Computed values

[DFT (PBEsol)] Cu4CoAl5 (P4/mmm): net moment = 0.0 μB per atom
[DFT (PBEsol)] ThMn2Si2 (I4/mmm), 120° magnetic spiral: net moment = 0.0 μB per atom
[MS1] BaMoSe3 (P63/mmc), pressurized to 1 GPa: net moment = 0.3 μB per atom
[DFT-LDA] Mn3Pd4In (I4/mmm), pressurized to 8 GPa (remark: not the ground state): net moment = 1.5 μB per atom
[DFT (PBEsol)] Co5Au (Cmmm): net moment = 1.4 μB per atom
[DFT-LDA] CrAs2 (Pnnm), spins parallel: net moment = 0.7 μB per atom
[AM05] La2Rh4FeSb3 (P-4m2), same cell size and shape as La2Rh4FeAs3: net moment = 0.3 μB per atom
[DFT-LDA] CrCl6 (P-31m): net moment = 0.0 μB per atom